DFT results

Ti3Sn7O20 (titanium tin oxide) [Cmmm] was studied in r²SCAN, where its high-frequency dielectric constant equals 4.79, its vibrational part of the static dielectric constant equals 17.0, its real part of the refractive index equals 2.19, its birefringence equals 0.146, its normal-incidence reflectance below the band gap equals 0.139 and its electronic contribution to the polarizability equals 46.4 Å³ per formula unit.

Within r²SCAN+rVV10, Cs2NaYSb2 (cesium sodium yttrium antimonide) [Ibam] (calculated at 300 K) is found to have a median phonon mean free path for heat conduction of 26 nm, a median group velocity of heat-carrying phonons of 1.5 km/s and a median lifetime of heat-carrying phonons of 15 ps.

Ba5Tm8Zn4O21 [I4/m] was studied in r²SCAN, where its high-frequency dielectric constant equals 4.14, its vibrational part of the static dielectric constant equals 13.9, its real part of the refractive index equals 2.04, its birefringence equals 0.003, its normal-incidence reflectance below the band gap equals 0.116 and its electronic contribution to the polarizability equals 63.6 Å³ per formula unit.

Within r²SCAN+rVV10, Br2 Nb1 O1 [C2] (calculated at 600 K) is found to have an intragranular κ_lat along the a axis (grain size 100 nm) of 0.58 W m-1 K-1, a lattice contribution to the thermal conductivity along b within one grain of size 100 nm of 6.2 W m-1 K-1 and a lattice contribution to the thermal conductivity along c within one grain of size 100 nm of 3.8 W m-1 K-1.

Within r²SCAN + spin-orbit coupling, intermetallic Li2CdSn [F-43m] (remark: The undoped crystal's own electrons and holes change the coefficient by 10 μV/K or more up to 10²⁰ per cm³ at 300 K, up to 10²⁰ at 600 K and up to 10²⁰ at 900 K, and the second set's often at heavier doping and lower temperature too. Those values hang on the overlap, and on giving electrons and holes the same relaxation time. r2SCAN can close a real gap. HSE06 gives these bands no gap) is found to have an intrinsic Seebeck coefficient at 300 K with DOS scattering of 65 μV K⁻¹, an intrinsic Seebeck coefficient at 600 K with DOS scattering of 84 μV K⁻¹ and an intrinsic Seebeck coefficient at 900 K with DOS scattering of 85 μV K⁻¹.

Within r²SCAN+rVV10, ZrSe2 (zirconium selenide) [P6_3mc] (calculated at 600 K) is found to have a force from third-order IFCs as % of that from second-order IFCs at classical thermal displacements of 26, a 100 × τ_4ph⁻¹/τ_total⁻¹ for heat-carrying modes of 11 and a percentage contribution of tunneling to thermal conductivity of 4.

Within r²SCAN+rVV10, AgRh2F12 (silver rhodium fluoride) [P-1] is found to have an Ag-projected mean phonon frequency of 133 1/cm, a Rh-projected mean phonon frequency of 280 1/cm and a F-projected mean phonon frequency of 313 1/cm.

Within r²SCAN+U, YCrO4 (yttrium chromium oxide) [I4_122] is found to have a phonon free energy at 50 K of 70 meV atom⁻¹, a phonon free energy at 100 K of 69 meV atom⁻¹, a phonon free energy at 200 K of 59 meV atom⁻¹, a phonon free energy at 298 K of 43 meV atom⁻¹, a phonon free energy at 600 K of -43 meV atom⁻¹ and a phonon free energy at 1000 K of -213 meV atom⁻¹.

Within HSE06 + spin-orbit coupling, conduction electrons in O1 Se1 Sr1 Zn1 [P6_3mc] is found to have a S (600 K, doping 1e+18 cm⁻³) of -395 μV K⁻¹, a S (600 K, doping 1e+19 cm⁻³) of -206 μV K⁻¹ and a S (600 K, doping 1e+20 cm⁻³) of -70 μV K⁻¹.

FeV2O6 [C2/c] was studied in r²SCAN+U and HSE06, where its static ε_r equals 9.0.

Within r²SCAN, BaLaMnN4 [P21/m] (remark: without LO-TO splitting) is found to have a highest-frequency Γ mode without LO–TO splitting of 901 1/cm.

MgZnS2 (magnesium zinc sulfide) [P3m1] (calculated at 600 K) was studied in r²SCAN, where its lattice thermal conductivity equals 7.6 W m-1 K-1, its κ_L (isotopically pure) equals 7.8 W m-1 K-1, its lattice thermal conductivity of a polycrystal with 100 nm grains equals 4.7 W m-1 K-1, its lattice thermal diffusivity equals 4.0 mm²/s, its volumetric heat capacity at constant volume equals 1.90 MJ/(m³ K) and its heat-capacity-weighted phonon–phonon linewidth in per cent of frequency equals 2.7.

Within HSE06 + spin-orbit coupling, conduction electrons in SrSnV2O8 (strontium tin vanadium oxide) [C2/c] is found to have a S (600 K, doping 1e+18 cm⁻³) of -768 μV K⁻¹, a S (600 K, doping 1e+19 cm⁻³) of -570 μV K⁻¹, a S (600 K, doping 1e+20 cm⁻³) of -372 μV K⁻¹ and a S (600 K, doping 1e+21 cm⁻³) of -173 μV K⁻¹.

Be1 C1 N2 [I-4m2] was studied in r²SCAN, where its formation energy per atom equals -0.54 eV/atom.

Within HSE06 + spin-orbit coupling, positive charge carriers (holes) in ZnO (zinc oxide) [P6_3mc] is found to have a S (900 K, doping 1e+18 cm⁻³) of 795 μV K⁻¹, a S (900 K, doping 1e+19 cm⁻³) of 597 μV K⁻¹, a S (900 K, doping 1e+20 cm⁻³) of 399 μV K⁻¹ and a S (900 K, doping 1e+21 cm⁻³) of 208 μV K⁻¹.

Within HSE06 + spin-orbit coupling, positive charge carriers (holes) in MgS (magnesium sulfide) [F-43m] is found to have a maximum PF/τ at 300 K of 28 ×10¹⁰ W/(m K² s), a maximum PF/τ at 600 K of 72 ×10¹⁰ W/(m K² s) and a maximum PF/τ at 900 K of 110 ×10¹⁰ W/(m K² s).

Within r²SCAN and r²SCAN+rVV10, Mg3 O12 Si4 [Cc] is found to have a maximum polar-mode LO frequency ω_LO of 1166 1/cm.

Within r²SCAN, omeiite (OsAs2) [Pnnm] (at 300 K) is found to have a frequency at 50% cumulative lattice thermal conductivity of 94 1/cm and a frequency at 90% cumulative lattice thermal conductivity of 204 1/cm.

Within r²SCAN, Ba2 O8 Si3 [P2_1] is found to have a piezoelectric stress coefficient e_33 maximized over crystal orientation of 0.05 C/m², a maximum longitudinal piezoelectric strain constant of 0.8 pC/N, a largest shear piezoelectric strain coefficient of 1.5 pC/N, an absolute value of the hydrostatic piezoelectric modulus d_h of 0.5 pC/N, a maximum g_33 over all directions of 10.1 mV m/N and a max. thickness-mode k² of 0.0 %.

La2AgAlS5 (lanthanum silver aluminum sulfide) [Cmc2_1] was studied in r²SCAN, where its effective LO phonon energy ħω_LO equals 32 meV.

Bi2CoSnO6 (bismuth cobalt tin oxide) [P2_1/c] (calculated at 300 K) was studied in r²SCAN+U, where its κ_L along a equals 1.3 W m-1 K-1, its lattice thermal conductivity along the b axis equals 1.2 W m-1 K-1 and its lattice thermal conductivity κ_l in the c direction equals 1.5 W m-1 K-1.

TiVO3 (titanium vanadium oxide) [R3c] (calculated at 600 K) was studied in r²SCAN+U, where its frequency below which phonons contribute 50% of κ_L in 100 nm grains equals 127 1/cm and its frequency below which phonons contribute 90% of κ_L in 100 nm grains equals 266 1/cm.

Within r²SCAN, Ta3Al2C (tantalum aluminum carbide) [P4_132] is found to have a phonon free energy at 50 K of 51 meV atom⁻¹, a phonon free energy at 100 K of 49 meV atom⁻¹, a phonon free energy at 200 K of 36 meV atom⁻¹, a phonon free energy at 298 K of 14 meV atom⁻¹, a phonon free energy at 600 K of -91 meV atom⁻¹ and a phonon free energy at 1000 K of -288 meV atom⁻¹.

orthorhombic epsilon-Ga2O3 (calculated at 600 K) was studied in r²SCAN, where its force from third-order IFCs as % of that from second-order IFCs at classical thermal displacements equals 19, its 100 × τ_4ph⁻¹/τ_total⁻¹ for heat-carrying modes equals 31 and its percentage contribution of tunneling to thermal conductivity equals 55.